Computed values

Formula  Symmetry  Theory  Result
MgSnTe2  R-3m  r2SCAN+rVV10  nearest neighbours (Mg–Te) 3.00 Å; nearest neighbours (Sn–Te) 3.17 Å
Mo2N  Pmm2  r²SCAN  nearest neighbours (Mo–N) 2.08 Å
BaBiCaH  P4/nmm  r2SCAN+rVV10  nearest neighbours (Ba–H) 2.73 Å; nearest neighbours (Ca–Bi) 3.18 Å
Ba6Bi2I3Sb  C2/m  r2SCAN+rVV10  nearest neighbours (Ba–Sb) 3.43 Å; nearest neighbours (Ba–Bi) 3.46 Å; nearest neighbours (Ba–I) 3.71 Å
Cu2F6Ga  Pnnm  r²SCAN  nearest neighbours (Ga–F) 1.89 Å; nearest neighbours (Cu–F) 1.98 Å
AtBrSn  Pnma  r2SCAN+rVV10  nearest neighbours (Sn–Br) 2.76 Å; nearest neighbours (Sn–At) 3.15 Å
B6YZr2  P6/mmm  r²SCAN  nearest neighbours (B–B) 1.80 Å; nearest neighbours (Zr–B) 2.59 Å; nearest neighbours (Y–B) 2.62 Å
AuNiZr4  P4/mcc  r²SCAN  nearest neighbours (Au–Au) 2.70 Å; nearest neighbours (Ni–Ni) 2.70 Å; nearest neighbours (Zr–Ni) 2.75 Å
AsHNa2  I4mm  r²SCAN  nearest neighbours (As–H) 1.54 Å; nearest neighbours (Na–H) 2.57 Å
Au2La3Y  Pmc21  r²SCAN  nearest neighbours (La–Au) 2.98 Å; nearest neighbours (Y–Au) 2.99 Å
BaRuInP  P4/nmm  r2SCAN+rVV10  nearest neighbours (Ru–P) 2.34 Å; nearest neighbours (In–In) 2.89 Å; nearest neighbours (Ba–P) 3.35 Å
skutterudite Co2Se3Sn3  -  r²SCAN  nearest neighbours (Co–Se) 2.38 Å; nearest neighbours (Co–Sn) 2.48 Å